* Mo impurity at the fcc Ir Σ9 (114)[1-10] symmetric tilt GB, replacing Ir, 3.19 solute atoms per nm²: LAK + Landauer transport (remark: the same calculation in r2SCAN missed its lab check on pure metals' clean boundaries; a lower structure may exist; may not be converged) specific resistance added to the clean boundary's 0.154 fΩ m², specific resistance 0.724 fΩ m², mean electron reflection probability 59.4 %, Landauer conductance per area 0.8208 ×10¹⁵ S/m²
* I* on Co/Si-terminated CoSi(100) with 3.4 CH2CHCH2* per nm², lateral cell area: 1.17 nm²: RPBE//rev-vdW-DF2 (remark: the same calculation in rev-vdW-DF2 missed its lab check on clean surfaces) adsorption energy (negative if bound) -1.84 eV, change in adsorption energy from the clean surface (positive if weaker) 0.35 eV
* unsupported (0001)-oriented slab of 6 cation layers from the P-3m1 hexagonal polymorph of La2O3, indexed on a 3.9 × 3.9 × 6.1 Å cell, 2×2 cell, bare, doped with 2 N for O and 1 O vacancy per 53 Å² cell, dopants in the second cation layer: PBEsol on r2SCAN+rVV10 geometries (remark: the same calculation in r2SCAN+rVV10 missed its lab check) segregation energy from the film's middle (negative if favorable) 0.002 eV per N
* β-Ga2O3 (C2/m), Li on Ga's site, charge -1, spin 1/2, on the Ga site with 4 O at a mean 1.84 Å, about Cs symmetry, nucleus: Ga with 6 O at 1.93 to 2.12 Å, 4.7 Å from the atom with the most spin, mean of 2 alike: r2SCAN on HSE06 geometries (remark: the isotropic part lacks core polarization; in a test radical the isotropic part was over 25% off the all-electron value) isotropic ⁶⁹Ga hyperfine coupling a -4.36 MHz, axial ⁶⁹Ga hyperfine coupling b (A∥ = a + 2b) 0.39 MHz
* cubic wolfram (Im-3m, no. 229), kink in a step parallel to the [-111] direction on the (211) facet, bulk-terminated, derived from the (15 5 8) and (15 7 10) vicinals, both with kinks every 8.2 Å and with terrace widths of 10.7 and 11.7 Å respectively, mean of two kink variants: LDA on rescaled PBEsol geometries (remark: the same calculation in r2SCAN+rVV10 missed its lab check; not converged with the slab's thickness or the k-mesh) kink formation energy 420 meV, mean distance between thermal kinks (estimated at 25 °C for independent kinks) 1.7e+06 nm, mean distance between thermal kinks (estimated at 200 °C for independent kinks) 4000 nm, mean distance between thermal kinks (estimated at 400 °C for independent kinks) 190 nm
* amorphous In-Ga-Zn oxide (In:Ga:Zn = 1:4:1), Ga atom (bonded to 4 O; 2.92 Å from the defect) at an O vacancy holding two H (charge 0; as two H on metals; the missing O was bonded to 3 Ga; nearest metals Ga at 2.1 Å, Ga at 2.3 Å, Ga at 2.9 Å, Zn at 3.0 Å and Ga at 3.2 Å): r²SCAN (remark: such values missed their lab check; a learned potential made the glass; includes a lasting rearrangement of the glass) quadrupole coupling C_Q of ⁷¹Ga -16.8 MHz, field-gradient asymmetry η 0.64
* alpha-gallium mononitride, vacancy–F defect pair (Va_Ga–F_i), total magnetization (μB): 2 for q = 0, 1 for q = -1: HISS (remark: the same atoms are lower as another defect; the spin is unsure) mass-weighted displacement ΔQ between the charge states (0/-1) 1.96 amu^½ Å, largest displacement of an atom between the charge states (0/-1) 0.20 Å
* H-passivated diamond(111) surface, with every outermost C atom capped by one H, ordered monolayer of the alkyne C6H10 (C-H* + R-C≡CH → C-CH=CHR*, R = butyl), Γ = 3.65 molecules nm⁻², 1/cell: rev-vdW-DF2 (remark: this kind of calculation missed its lab check; such changes were mostly too negative) change in work function on coating (the step in the vacuum level, with no band bending) -0.47 eV
* bilayer of ZrSSe (S-Zr-Se from the bottom) in AbC BcA stacking, stacking order: bottom → top, anions: uppercase: HSE06 on r2SCAN+rVV10 geometries (remark: not checked against measurements) calculated band gap 1.30 eV
* w-Al0.67Sc0.33N(0001) capacitor (Pt(111) electrodes, shorted, V = 0), 8 cation planes thick, ordered alloy with zigzag chains of the rarer cation, fcc Pt strained to fit the film, abrupt single-domain model, polarized from bottom to top, with one N vacancy in the outermost layer at the bottom interface, one per 55 Å², neutral cell: PBEsol with a finer k-mesh on r2SCAN+rVV10 geometries (remark: not checked against measurements) vacancy formation energy (relative to N2 at 0 K, uncorrected) 1.06 eV
* Si(111), with one H on each top Si atom, after 5.2 exchanges per nm² of H for F, one impact of a neutral 25 eV Ar atom, incident along the normal, aimed at a point 0.1 Å from the highest Si atom, on a line that passes 0.10 Å from H 1.5 Å above the top and 0.10 Å from Si at the top, slab at 0 K, depths below the host's highest atom, negative above it: r2SCAN molecular dynamics (remark: one trajectory, not a mean) gain in potential energy (at 1.2 fs) 0.00 eV, gain in potential energy (at 7.1 fs) 0.11 eV, gain in potential energy (at 13 fs) 1.01 eV, gain in potential energy (at 19 fs) 4.89 eV, gain in potential energy (at 22.2 fs) 7.43 eV, gain in potential energy (at 26.6 fs) 4.12 eV
* GaF3(01-12) at its sixfold site, reaction Ga(NMe2)* + F* + HNMe2(g) → Ga(NMe2)2* + HF(g) at a top Ga atom (originally bonded to 6 F), 2.01 nm² cell: ωB97M-V//r2SCAN+rVV10 (remark: not checked against measurements; a state may be metastable) reaction energy of the ligand's uptake 0.35 eV
* bare InAs(110) surface with no adsorbates, band of the antisymmetric Si-C stretch of CH3 bonded to Si (mixed with the rock of CH3 bonded to Si; one mode per cell) at the reacting site after the step SiMe3(NMe2) → SiMe3* + NMe2*, A_cell = 1.6 nm²: r2SCAN+rVV10 (remark: the product may have lower forms) mean length of the stretching bonds 1.869 Å, Cartesian force constant between the bond's two atoms (along the bond) 14.2 eV/Å², share of the named motion in the band 49 %
* zinc-blende aluminum monophosphide, substitutional Br impurity at the P site (BrP): r2SCAN with HSE06 band edges (remark: a further charge may be stable) highest stable charge 2 e, lowest stable charge 0.00 e
* amorphous indium gallium zinc oxide with an atomic ratio of In:Ga:Zn = 10:1:1, In atom (bonded to 5 O; 3.66 Å from the defect) at an O vacancy (charge +2; the missing O was bonded to 2 In and 1 Zn; nearest metals In at 2.4 Å, Zn at 2.5 Å, In at 2.6 Å, In at 3.3 Å and In at 3.6 Å): r²SCAN (remark: not checked against measurements; a learned potential made the glass; the structure isn't a minimum in HSE06; includes a lasting rearrangement of the glass; without the cell's charged background, about 0.2 eV higher per unit of positive charge; with the core hole its sign may differ) initial-state In 1s binding-energy shift (relative to its element's mean in the defect-free film) -0.07 eV, initial-state In 1s binding-energy shift (relative to the same atom without the defect) -0.12 eV
* α-aluminum(III) oxide (R-3c, no. 167), F–Mg defect pair (FO–MgAl), charge -1, spin 1/2, about C1 symmetry, nucleus: O with 4 Al at 1.85 to 1.98 Å, 1.87 Å from the atom with the most spin: HSE06 (remark: this charge is never the stable one) isotropic ¹⁷O hyperfine coupling a -99.0 MHz, axial ¹⁷O hyperfine coupling b (A∥ = a + 2b) -5.05 MHz, quadrupole coupling eQVzz/h of ¹⁷O 2.21 MHz, field-gradient asymmetry η 0.48, net spin on the atom (in its Voronoi cell) 0.061 electrons, net s spin on the atom (in its PAW sphere) 0.010 electrons